{"formula": "methylated amorphous SiO₂ with 2.8 × 10¹⁴ Si-CH₃/cm² and 1.4 × 10¹⁴ OH/cm² (SiOCH model)", "case": "FC6H4NH2 adsorbed, A = 1.45 nm² per cell", "xc": "transition-state theory on HSE06-D3(BJ)//r2SCAN+rVV10", "remark": "not checked against measurements; one patch of a glass that a learned potential made; the slab may have a lower form", "activation energy for molecular desorption from the Arrhenius equation at 250 °C [eV]": 0.94, "base-10 logarithm of the rate constant for desorption of the intact molecule in s⁻¹ at 150 °C": 6.6, "base-10 logarithm of the rate constant for desorption of the intact molecule in s⁻¹ at 250 °C": 8.7, "base-10 logarithm of the rate constant for desorption of the intact molecule in s⁻¹ at 350 °C": 10.2, "base-10 logarithm of the rate constant for desorption of the intact molecule in s⁻¹ at 450 °C": 11.2}
{"formula": "F on O's site in amorphous In-Ga-Zn oxide (In:Ga:Zn = 5:1:6)", "case": "at an O site originally bonded to Zn at 2.02 Å, Zn at 2.03 Å, In at 2.17 Å, In at 2.19 Å, Fermi level at the conduction band minimum, against ½F2 and ½O2", "xc": "DFT-r2SCAN", "remark": "a learned potential made the glass; not checked against measurements; one site in one model; in a larger cell the conduction band may take its electrons", "formation energy in charge state -1 [eV]": 0.19}
{"formula": "clean (100) surface of silicon with buckled dimers in a p(2×2) arrangement", "case": "one impact of a neutral 12 eV He atom, incident along the normal, aimed at a point 0.1 Å from the middle of the widest gap between the top atoms, on a line that passes 2.00 Å from Si 1.4 Å below the top and 0.10 Å from Si 2.7 Å below the top, slab at 0 K, depths below the host's highest atom, negative above it", "xc": "r2SCAN molecular dynamics", "remark": "one trajectory, not a mean", "projectile kinetic energy E_k at time 0.5 fs [eV]": 11.93, "projectile kinetic energy E_k at time 3.3 fs [eV]": 11.72, "projectile kinetic energy E_k at time 6 fs [eV]": 10.79, "projectile kinetic energy E_k at time 9 fs [eV]": 7.89, "projectile kinetic energy E_k at time 13.5 fs [eV]": 0.25, "projectile kinetic energy E_k at time 14.9 fs [eV]": 1.18}
{"formula": "SiCl₃⁺ + NCO⁻ channel in the electron-impact ion-pair dissociation of gas-phase SiCl₃(NCO)", "xc": "B2GP-PLYP-D3(BJ)//ωB97X-D3(BJ)", "remark": "not checked against measurements", "thermodynamic threshold (T = 0 K) [eV]": 9.40}
{"formula": "the reaction Sc(C2H5)Cl2* → ScCl2* + C2H5* on Al/Sc-terminated Al3Sc(111)", "xc": "rev-vdW-DF2", "remark": "this method puts whole depositions too far uphill", "ΔE of reaction with adsorbates at infinite separation [eV]": 0.06}
{"formula": "h-BN", "case": "Ru(B) defect", "xc": "DFT-HSE06", "remark": "less sure for a partly filled d or f shell; a charge may not be stable; the host's gap may be too narrow", "(2-/3-) thermodynamic transition level above the valence band edge [eV]": 5.42, "(2-/3-) thermodynamic transition level below the conduction band edge [eV]": 0.09}
{"formula": "reaction tmm* → CH2C(CH)CH2* + H* on Si-terminated tetragonal MoSi2(112)", "case": "tmm: trimethylenemethane", "xc": "harmonic transition-state theory on r2SCAN+rVV10//rev-vdW-DF2", "remark": "the same calculation in rev-vdW-DF2 missed its lab check on barriers", "log10 k_f(200 °C) in s⁻¹": 1.0, "log10 k_f(300 °C) in s⁻¹": 3.1, "log10 k_f(400 °C) in s⁻¹": 4.5, "log10 k_b (s⁻¹ per site, unit coverages) at 300 °C": 2.8}
{"formula": "gas-phase dissociation SnEtCl → SnCl + C2H5", "xc": "CCSD(T)//ωB97X-D3(BJ)", "remark": "not checked against measurements", "energy required to break the bond at T = 0 K [eV]": 2.20}
{"formula": "Zn-alloyed Ir(111), with a top-layer Zn fraction of 0.25", "xc": "DFT-PBEsol", "remark": "the added element's arrangement is assumed", "E_vac − E_F [eV]": 5.34}
{"formula": "Al₀.₅Ga₀.₅As(110) surface without adsorbates", "case": "reaction PH3(g) → PH2* + H* (dissociative adsorption; PH2 goes to the Ga atom and H to the As atom) at two bonded surface atoms (bare Ga and bare As), A = 1.36 nm² per surface cell", "xc": "transition-state theory on r2SCAN+rVV10", "remark": "this method missed its lab check on barriers; one random arrangement of the alloy", "log10 of the rate in s⁻¹ per unoccupied site for gas-phase reactant at 1 Torr crossing the barrier at 400 °C": -1.8, "log10 of the rate in s⁻¹ per unoccupied site for gas-phase reactant at 1 Torr crossing the barrier at 550 °C": -1.0, "log10 of the rate in s⁻¹ per unoccupied site for gas-phase reactant at 1 Torr crossing the barrier at 700 °C": -0.4, "log10 k (s⁻¹) for barrier crossing from the adsorbed state, 400 °C": 2.7, "log10 k (s⁻¹) for barrier crossing from the adsorbed state, 550 °C": 4.4, "log10 k (s⁻¹) for barrier crossing from the adsorbed state, 700 °C": 5.7}
{"formula": "amorphous InGaZnO4", "case": "O atom (bonded to 3 In and 1 Zn; 3.93 Å from the defect) at interstitial H (charge -1; as H on metal; nearest metals Zn at 1.6 Å, Ga at 1.8 Å, Ga at 2.7 Å, In at 3.1 Å and Ga at 3.3 Å)", "xc": "HSE06 on r2SCAN geometries", "remark": "such values missed their lab check; a learned potential made the glass; usually not the lowest form at this charge", "oxygen-17 quadrupolar coupling C_Q [MHz]": -3.11}
{"formula": "clean (110)-oriented NiAl surface", "case": "W atom (in F5W; bonded to 5 F, and to Ni of the surface) of reacted WF6 (split into F5W (on Al and Ni) and F (on Al)), surface concentration Γ = 1.08 nm⁻²", "xc": "PBEsol ΔSCF on r2SCAN+rVV10 geometries", "remark": "not checked against measurements; other products may be lower; less sure for a transition metal in a compound", "W 4f7/2 BE shift from W with 6 bonded F neighbors in WF₆ vapor (WF of the adsorbate-free surface added) [eV]": -6.93}
{"formula": "m-ZrO₂(1̄11) fluorinated to 18.0 F per nm²", "case": "reaction Zr* + CO(g) → Zr(CO)* at a top Zr atom (originally bonded to already come out onto the surface, 6.4 Å from its site, and has 6 F), restructured surface, 1.33 nm² supercell", "xc": "ωB97M-V//r2SCAN+rVV10", "remark": "not checked against measurements; a state may be metastable; the surface has many rebuilt forms, and lower ones may exist; the surface is metastable, as it has a lower form", "ligand uptake energy (negative = exothermic) [eV]": -0.57}
{"formula": "coincidence interface of Cu(111) with Al-terminated wurtzite AlN(0001)", "case": "coincidence-site match of 13:9 surface cells, θ = 13.9°, AlN strain -2.2%, -2.2%", "xc": "r2SCAN+rVV10", "remark": "not checked against measurements; an idealized interface", "work of cleaving inside the Cu, leaving its interfacial layer attached [J/m²]": 3.34}
{"formula": "tetragonal GeSi₃", "sg": "#115", "case": "Sr(Si) defect, ordered alloy, Wyckoff 2g, site coordination 2 Si + 2 Ge, d_avg = 2.38 Å", "xc": "DFT-r2SCAN", "minimum Sr–Ge interatomic distance in charge state 0 [Å]": 2.92, "off-center displacement of Sr (charge state 0) [Å]": 1.09, "minimum Sr–Ge interatomic distance in charge state -1 [Å]": 2.98, "off-center displacement of Sr (charge state -1) [Å]": 1.03, "minimum Sr–Si interatomic distance in charge state -2 [Å]": 2.89, "off-center displacement of Sr (charge state -2) [Å]": 1.02}
{"formula": "reaction SiN(CH3)2* → N(CH3)2* + Si* on Si-terminated ZrSi2(021) (axes c < a < b)", "xc": "r2SCAN+rVV10//rev-vdW-DF2", "remark": "not checked against measurements", "ΔE of reaction with adsorbates at infinite separation [eV]": -0.39}
{"formula": "decomposition of surface-bound CH₃CHCH to surface-bound CH₃CCH and hydrogen adatom on Cu(111)", "xc": "optB88-vdW//rev-vdW-DF2", "remark": "the same calculation in rev-vdW-DF2 missed its lab check", "E_a from the adsorbed reactant [eV]": 1.01}
{"formula": "gas-phase reaction GeCl2(NH2)2 → GeCl(NH2)2 + Cl", "xc": "a collision-limit estimate on CCSD(T)//PBE0-D3(BJ)", "remark": "not checked against measurements", "log10 k_∞ (s⁻¹), upper bound, 200 °C": -26.9, "log10 k_∞ (s⁻¹), upper bound, 300 °C": -19.1, "log10 k_∞ (s⁻¹), upper bound, 400 °C": -13.7}
{"formula": "SiHCl3 adsorbed on hydroxylated anatase TiO2(001), with 4.7 terminal OH per nm²", "case": "coverage 0.78 per nm², intact", "xc": "r2SCAN+rVV10", "remark": "distant slab atoms move, so it may depend on the cell's size; the real surface's reconstruction is left out", "E_def(surface) [eV]": 2.22, "energy cost of distorting the adsorbate from its free geometry to its adsorbed geometry [eV]": 2.82, "adsorbate-surface interaction energy E_int at the adsorbed geometry [eV]": -5.90, "nonlocal dispersion component of E_ads [eV]": -0.49, "ZPE change on adsorption [eV]": 0.04, "highest harmonic vibrational frequency of the adsorbate [cm^-1]": 2308}
{"formula": "gas-phase reaction Zr(NMe2)(OMe)3 → Zr(NMe2)(OMe)2 + OMe", "xc": "a collision-limit estimate on ωB97M(2)//PBE0-D3(BJ)", "remark": "not checked against measurements", "log10 k_∞ (s⁻¹), upper bound, 200 °C": -32.7, "log10 k_∞ (s⁻¹), upper bound, 300 °C": -23.7, "log10 k_∞ (s⁻¹), upper bound, 400 °C": -17.3}
{"formula": "the gas-phase ion-pair formation e⁻ + BH2(OH) → BH2⁺ + OH⁻ + e⁻", "xc": "r2SCAN-D4//ωB97X-D3(BJ)", "remark": "not checked against measurements", "thermodynamic threshold (T = 0 K) [eV]": 13.19}
{"formula": "a-HfO₂ between two TiN(001) contacts (5.2 extra O/nm²)", "case": "O atom (bonded to 1 Ti at 1.74 Å and 1 Hf at 2.12 Å with an angle of 151°; 1.7 Å from the defect's centre; 1.9 Å into the amorphous HfO2 from the electrode's outer plane) at a Ti vacancy (in the electrode's outer plane) in a stack", "xc": "PBEsol ΔSCF on r2SCAN geometries", "remark": "atoms' shifts narrowly missed their lab check; one small model of the interface; the stack has a lower, rebuilt form; atoms move off their sites", "O 1s core-level shift (CLS) referenced to the same atom in the defect-free cell [eV]": -0.09, "initial-state part of the defect-induced O 1s BE shift (same atom, with vs. without the defect) [eV]": -0.21, "final-state component of the O 1s CLS vs. the same atom in the defect-free cell [eV]": 0.12}
{"formula": "bare (110) face of tungsten", "case": "reaction MoO2Cl2 → MoO2Cl* + Cl* at a full inhibitor layer of bis(dimethylamino)dimethylsilane (bound by SiMe2(NMe2)2 → SiC4H12N* + C2H6N*; 1.3 per nm²), less one molecule per cell,, lateral cell area 1.48 nm², under 10 Pa of gas", "xc": "transition-state theory on rev-vdW-DF2//r2SCAN+rVV10", "remark": "not checked against measurements; an upper limit; with estimated vibrations", "log10 of the reactive sticking coefficient at 400 °C": 0.0}
{"formula": "cyclo[C(CH₂CH₃)(O)CHCHCHCHCH](ads) → CH₃CH₂C(O)CHCHCHCHCH(ads) on Mo(110)", "xc": "harmonic transition-state theory on rev-vdW-DF2", "remark": "this method missed its lab check on barriers", "log10 k_f(200 °C) in s⁻¹": 8.8, "log10 k_f(300 °C) in s⁻¹": 9.6, "log10 k_f(400 °C) in s⁻¹": 10.1, "300 °C reverse rate constant, log10(k/s⁻¹)": 4.3}
{"formula": "ZnTe", "sg": "F-43m", "case": "interstitial Ni", "xc": "r2SCAN+rVV10 with HSE06 band edges", "remark": "a lower state may be missing; a further charge may be stable", "upper limit of the stable charge-state range [e]": 1, "lower end of the stable charge-state range [e]": 0.00}
{"formula": "bare (0001) face of ruthenium", "case": "reaction [C2H5O]* + MoO2Cl2 → Cl* + [C2H5O]MoO2Cl at a full inhibitor layer of ethanol (bound by EtOH → C2H5O* + ½ H2; 5.7 per nm²), lateral cell area 1.57 nm², under 10 Pa of gas", "xc": "transition-state theory on optB88-vdW//r2SCAN+rVV10", "remark": "not checked against measurements; a higher saddle may lie on the way; a lower path may exist; from a constrained structure, not a true saddle; the top may be a constrained point on the way into the layer; with estimated vibrations", "log10 of the reverse rate constant in s⁻¹ at 400 °C": 6.0, "log10 of the reactive sticking coefficient at 400 °C": -3.9}
{"formula": "the bcc Ta(110) / L12 Al3Sc(111) junction", "case": "listed from the bottom up, matched at 23:6 surface cells, strained by up to 1.9%, each crystal's close-packed rows turned from the last one's by 9°", "xc": "PBEsol with spin–orbit coupling + Landauer transport", "remark": "the same calculation in r2SCAN missed its lab check on sharp joins of pure metals; an idealized interface", "specific resistance (resistance × area) [fΩ m²]": 1.40, "R̄ (incident from bottom Ta) [%]": 77.8, "⟨R⟩ from the top Al₃Sc side [%]": 29.8, "Landauer–Büttiker conductance per unit area [×10¹⁵ S/m²]": 0.3848}
{"formula": "monoclinic HfO₂", "sg": "#14", "case": "N(O)–Ba(Hf) center, C1-symmetric defect at the 3-fold O site, q = -1", "xc": "HSE06 at r2SCAN's lattice", "length of the defect's N-O bond [Å]": 1.481}
{"formula": "amorphous In-Zn oxide (In:Zn = 1:2)", "case": "Zn atom (bonded to 4 O; 3.94 Å from the defect) (the lower in coupling of 2 such) at an O vacancy holding two H (charge +2; as one H on metal and a hydroxyl; the missing O was bonded to 2 In and 2 Zn; nearest metals Zn at 2.0 Å, In at 2.1 Å, In at 2.6 Å, Zn at 3.0 Å and Zn at 3.0 Å)", "xc": "LAK on r2SCAN geometries", "remark": "such values missed their lab check; a learned potential made the glass", "zinc-67 quadrupolar coupling C_Q [MHz]": 28.6}
{"formula": "the reaction O2* → 2 O* on Rh(111) precovered with 3.0 CH2CHCH2 per nm²", "case": "1.01 nm² cell", "xc": "harmonic transition-state theory on optB88-vdW//rev-vdW-DF2", "remark": "the same calculation in rev-vdW-DF2 missed its lab check on clean surfaces' barriers", "log10 k_f(200 °C) in s⁻¹": 12.6, "log10 k_f(300 °C) in s⁻¹": 12.7, "log10 k_f(400 °C) in s⁻¹": 12.8, "log10 k_b (s⁻¹ per site, unit coverages) at 300 °C": -9.1}
{"formula": "wurtzite polymorph of Al₀.₇₅Sc₀.₂₅N with As substituting for 2.08 of every 100 anions", "case": "unstressed single-domain crystal, disorder represented by a single Al₃₆Sc₁₂N₄₇As quasirandom cell", "xc": "r2SCAN+rVV10", "clamped-ion contribution to the piezoelectric constant e33 [C/m²]": -0.48, "internal-strain contribution to the piezoelectric constant e33 [C/m²]": 2.64, "clamped-ion elastic constant C33 [GPa]": 386}
{"formula": "Ga₂O₃ (amorphous)", "case": "O atom (bonded to 3 Ga at 1.87 to 1.93 Å) (the higher in coupling of 2 such), no defects, quench #4", "xc": "HSE06 on r2SCAN geometries", "remark": "such values missed their lab check; a learned potential made the glass", "oxygen-17 quadrupolar coupling C_Q [MHz]": 4.79}